First-principles data

## bare, unpassivated (110) RuAl, surface Al atom (bonded to 6 Ru and 4 Al, and to Ta of the adsorbate; 0.1 Å below the adsorbate-free surface's top heavy atom; one of 2 alike) beside intact adsorbed Ta(NMe2)5, coverage 1.00 × 10¹⁴ cm⁻²
PBEsol ΔSCF on r2SCAN+rVV10 geometries results
remark: its lab check passed, but had no case like this; at best metastable, as a reacted form is lower
Al 2p3/2 binding energy shift relative to the substrate peak: 0.12 eV

## bare, unpassivated (110) NiAl, surface Al atom (bonded to 6 Ni and 2 Al, and to O of the adsorbate; 0.2 Å above the adsorbate-free surface's top heavy atom) beside intact adsorbed EtCOOH, coverage 1.08 × 10¹⁴ cm⁻²
r2SCAN ΔSCF on r2SCAN+rVV10 geometries results
remark: its lab check passed, but had no case like this
Al 2p3/2 binding energy shift relative to the substrate peak: 0.50 eV
initial-state term of ΔE_B(Al 2p3/2) relative to the substrate line: 0.56 eV
Al 2p3/2 final-state shift vs. the substrate line: -0.06 eV

## amorphous Al₂O₃ surface at a coverage of 7.2 OH per nm², surface Al atom (bonded to 5 O, and to O of the adsorbate; 3.4 Å below the adsorbate-free surface's top heavy atom) beside intact adsorbed H2O, coverage 0.90 × 10¹⁴ cm⁻²
PBEsol ΔSCF on r2SCAN+rVV10 geometries results
remark: one small patch, and a learned potential made the glass; the surface is metastable, as it has a lower form
Al 2p3/2 binding energy shift relative to the substrate peak: 0.07 eV

## NH₂/NH₃-terminated AlN(0001) (3:1, one adsorbate on each top Al atom), Al atom (bonded to 3 Cl, and to 3 N of the surface) of intact adsorbed AlCl3, coverage 1.00 × 10¹⁴ cm⁻²
PBEsol ΔSCF on r2SCAN+rVV10 geometries results
remark: not checked against measurements; the slab has an unscreened polarization field
Al 2p3/2 chemical shift referenced to the aluminum atom bonded to 3 Cl in the free AlCl₃ molecule: -5.02 eV